Calculated properties

the Ne + Nb system (two neutral atoms in free space) (lowest electronic state found, head-on collision, by centre-of-mass energy) was studied in scalar-relativistic CCSD(T) (remark: not checked against measurements), where its turning-point distance for a collision energy of 1000 eV equals 0.4707 angstrom and its turning-point distance for a collision energy of 3000 eV equals 0.3072 angstrom.

monoclinic (P21/c) Hf0.5Zr0.5O2 with La on 6.25% of the cation sites and compensating vacancies on 1.56% of the O sites (clamped to the polar phase's (111) plane at +3% biaxial strain, in its own lowest orientation, one quasi-random Hf15Zr15La2O63 cell) was studied in r2SCAN (remark: not checked against measurements), where its energy relative to the polar orthorhombic Pca2_1 film equals -32.2 meV per formula unit.

Within transition-state theory on optB88-vdW//r2SCAN+rVV10, the reaction [C5H7O2]* + Hf(NO3)4 → NO3* + [C5H7O2]Hf(NO3)3 at a full inhibitor layer of acetylacetone (enol) (bound by Hacac + NH2* → C5H7O2* + NH3; 3.4 per nm²) on amorphous Si3N4 with surface densities of 4.3 NH2 and 4.3 NH per nm² (1.16 nm² cell, gas at 10 Pa) (remark: not checked against measurements; a higher saddle may lie on the way; from a constrained structure, not a true saddle; its edge-sharing tetrahedra may be unusually reactive; one patch of a glass that a learned potential made; the slab has a lower form; with estimated vibrations) is found to have a lg(r_net / s⁻¹) per site, competing pathways excluded, T = 150 °C of -38.4, a lg(r_net / s⁻¹) per site, competing pathways excluded, T = 250 °C of -29.5 and a lg(r_net / s⁻¹) per site, competing pathways excluded, T = 350 °C of -25.3.

Os at the Ga position in hexagonal gallium(III) nitride (net spin 0 μB at charge +1 and 1 μB at charge 0) was studied in HISS (remark: such values missed their lab check), where its free-to-bound emission linewidth at 0 K (hole capture in charge state 0) equals 0.43 eV.

Within RPBE//rev-vdW-DF2, the reaction 3/2 NiSi2(s) + NiCl2(g) → 5/2 NiSi(s) + 1/2 SiCl4(g) (remark: this method missed its lab check, putting depositions too far uphill) is found to have an electronic contribution to the reaction energy of -3.24 eV, a reaction free energy ΔG(T = 200 °C, pi = 1 bar for each gas) of -2.69 eV, a reaction free energy ΔG(T = 300 °C, pi = 1 bar for each gas) of -2.58 eV and a reaction free energy ΔG(T = 400 °C, pi = 1 bar for each gas) of -2.47 eV.

The reaction Cu(CNCH3)* + Cl* → Cu vacancy + CuCl(CNCH3)(g) at a top Cu atom (originally bonded to 3 Cl) on CuCl (110) surface (1.60 nm² cell) was studied in ωB97M-V//r2SCAN+rVV10 (remark: not checked against measurements; the whole slab distorted, so it may not be the real surface), where its E_des of the etch product equals 2.11 eV.

Within rev-vdW-DF2, 3L-MoSe2 with the stacking sequence AbA CaC AcA (sites lettered from the bottom, anions in capitals) (remark: not checked against measurements) is found to have an in-plane lattice parameter a constrained to the monolayer value of 3.294 angstrom, an interlayer E_bind (per interface) of 22.77 meV/Å^2, a potential step (top vacuum minus bottom vacuum) of 54.3 mV and an out-of-plane 2D polarisation (positive upwards) of 0.481 pC/m.

Within detailed balance with unit sticking on rev-vdW-DF2, CH3C(CH2)CH3 adsorbed on Si-terminated TaSi2(10-12) (remark: this method missed its lab check on binding energies) is found to have a log10 of the desorption rate constant in s⁻¹ at 200 °C of 8.6, a log10 of the desorption rate constant in s⁻¹ at 300 °C of 10.2 and a log10 of the desorption rate constant in s⁻¹ at 400 °C of 11.4.